L12 NbRh3 was studied in PET-OMat-S (machine-learned potential), where its bulk modulus B equals 240 GPa.